First-principles data

At the r2SCAN+rVV10 level, the reaction O-H* + Ru(EtCp)2 → O-Ru(EtCp)* + EtCpH (Ru(EtCp)2 = bis(ethylcyclopentadienyl)ruthenium) at a full inhibitor layer of methanesulfonic acid (bound by MeSO3H + OH* → CH3SO3* + H2O; 3.4 per nm²) on amorphous SiO$_{2}$ surface with an OH density of 4.1 nm⁻² (1.45 nm² of surface per supercell) (remark: not checked against measurements; a spectator ligand has slipped on or left its metal; one patch of a glass that a learned potential made; the slab has a lower form) shows a transition-state energy (relative to the separated reactants) of 2.86 eV, an activation barrier (from the adsorbed state) of 3.64 eV and a reaction energy (from the separated reactants to the adsorbed products) of 2.81 eV.